First-principles data

Al₃Sc (scandium trialuminide) [No. 221], carbon trapped by the scandium vacancy, carbon with 4 Al and 1 Sc in its coordination shell / DFT (r2SCAN) / smallest ħω of the three localized C modes in a rigid host lattice 46 meV / C LVM energy (middle of 3 modes, fixed host) 81 meV / highest of the three localised-mode energies of carbon (frozen host) 81 meV
La-substituted wurtzite Al₀.₆₇Sc₀.₃₃N (8.33% cation-site substitution), (0001) film, -1% biaxial strain, one Al₂₈Sc₁₆La₄N₄₈ SQS / DFT (r2SCAN) (remark: not checked against measurements) / open-circuit longitudinal sound velocity along the c axis 8.26 km s⁻¹
short-circuited WSi₂(001)/Hf₀.₅Zr₀.₅O₂(001)/WSi₂(001) capacitor with a ferroelectric Pca2_1 film and Si-terminated electrodes, 8 cation planes thick, ordered alloy, tetragonal WSi2 strained to fit the film, abrupt single-domain model, polarization counted from cubic fluorite, polarized from bottom to top, with one O moved from the film's outermost layer into the electrode at the bottom interface, one per 53 Å², neutral cell, planes counted from the interface that the polarization points away from / r2SCAN+rVV10 (remark: not checked against measurements) / defect-induced band shift in cation layer 7 with respect to the Fermi level -0.02 eV / defect-induced band shift in cation layer 8 with respect to the Fermi level -0.01 eV
Al(acac)(CH3) adsorbed on Mo(110), acac: acetylacetonate / RPBE//rev-vdW-DF2 (remark: the same calculation in rev-vdW-DF2 missed its lab check) / formation energy w.r.t. Al(s) + CH₄(g) + H₂O(g) + H₂(g) 4.36 eV
amorphous MoO3 with 4.1 OH per nm² (a model of molybdenum's native oxide), reaction O-H* + Ru(tmm)(CO)3 → O-Ru(CO)3(tmm·H)* (Ru(tmm)(CO)3 = tricarbonyl(trimethylenemethane)ruthenium), 1.46 nm² cell, gas at 10 Pa / transition-state theory on rev-vdW-DF2//r2SCAN+rVV10 (remark: this method missed its lab check on sticking probabilities; one patch of a glass that a learned potential made) / Arrhenius activation energy referenced to the adsorbed state at 250 °C 0.74 eV / common logarithm of the forward reaction rate coefficient (per second, from the adsorbed state) at 250 °C 5.7 / log10(k_rev/s⁻¹) at 250 °C 1.7 / log₁₀ of the forward reaction rate per surface site (s⁻¹) at 250 °C, back reaction ignored -2.1
CHCHCHC/Ru(10-11) adsorption system / RPBE//rev-vdW-DF2 (remark: the same calculation in rev-vdW-DF2 missed its lab check) / formation energy referenced to gas-phase CH₄ and H₂ 4.15 eV
acid hydrolysis of the In–P bond in the InP cluster model In(OH)₂(H₂O)-PH₂ by aqueous H₃O⁺, with 3 extra water molecules treated explicitly, 1 mol L⁻¹ etchant, via hydrolysis / r2SCAN-D4/SMD//B3LYP-D4 (remark: this method missed its lab check; the change with temperature is unreliable; the metal has fewer neighbors than in many solids, so may react far more easily than its film; the metal may hold too few waters; ωB97M-V's barriers on metals are below measured ones) / log10 of the pseudo-first-order Eyring rate constant per bond in s⁻¹ at 80 °C and 1 mol/L etchant 0.2 / log10 of the pseudo-first-order Eyring rate constant per bond in s⁻¹ at 160 °C and 1 mol/L etchant 2.5
the reaction SiH2N(CH3)2* → SiHN(CH3)2* + H* on Si-terminated NbSi2(10-12) / optB88-vdW//rev-vdW-DF2 (remark: not checked against measurements) / ΔE_rxn (species adsorbed separately) -0.05 eV
non-crystalline Si₃N₄ with surface concentrations [NH₂] = 4.3 nm⁻² and [NH] = 4.3 nm⁻², etch step (*N)2SiF2 + H2O(g) → (*N)SiF2(OH) + *NH (H2O breaking the Si-N back bond; once the site has reacted with 1 HF), Si site with initial bond lengths Si-F 1.59, 1.60 Å and Si-N 1.72, 1.73 Å, breaking the 1.72 Å bond, 1.16 nm² cell / transition-state theory on RPBE//r2SCAN+rVV10 (remark: r2SCAN+rVV10 missed its lab check on barriers; its edge-sharing tetrahedra may be unusually reactive; one patch of a glass that a learned potential made; one site of one small amorphous model; the surface is metastable, as it has a lower form) / log10 of the reaction rate per free site in s⁻¹ from the gas phase at 1 Torr and 25 °C -23.1 / log10 of the reaction rate per free site in s⁻¹ from the gas phase at 1 Torr and 250 °C -12.4 / log10 of the reaction rate per free site in s⁻¹ from the gas phase at 1 Torr and 600 °C -6.5 / base-10 logarithm of the first-order rate constant in s⁻¹ for reaction of the adsorbed reactant at 25 °C -15.0
4H-silicon carbide, S_{Si}, Si(k) site, total magnetization 0 μ_B (q = +2) and 1 μ_B (q = +1) / r2SCAN + one-dimensional multiphonon theory with HSE06 coupling (remark: the same atoms are lower as another defect; the carrier changes its orbital on the way; such values missed their lab check badly, and real capture can be far faster) / hole capture cross-section σp at 300 K via direct multiphonon emission, defect charge q = +1 before capture 2.7e-19 cm²
bare monoclinic HfO2(-111), Cl atom (bonded to Hf, and to 2 Hf of the surface) of intact adsorbed HfCl4, coverage 0.76 per nm² / HSE06 ΔSCF on r2SCAN+rVV10 geometries (remark: not checked against measurements; partly dissociated, with a bond stretched by over 18%) / ΔBE(Cl 2p3/2) vs. Cl bonded to Hf in HfCl₄(g) -2.32 eV
amorphous Ta₂O₅ with 4.7 OH/nm², reaction pyridine → C5H5N(H)* (in which the surface's O-H bond parts, with what it took from the surface in brackets), 1.27 nm² surface unit cell / rev-vdW-DF2//r2SCAN+rVV10 (remark: r2SCAN+rVV10 missed its lab check on barriers; from a constrained structure, not a true saddle; one patch of a glass that a learned potential made; the slab has a lower form) / activation barrier from the adsorbed state 0.20 eV / ΔETS (vs. separated reactants) -1.11 eV